{"formula": "Cu₂NiIr", "sg": "C2/m", "case": "+2% equibiaxial strain in (100), other strain components zero", "xc": "r2SCAN+rVV10", "density of electronic states g(E) within roughly 0.2 eV on either side of the Fermi level [states/eV per atom]": 0.986, "average vF [10⁵ m/s]": 2.834}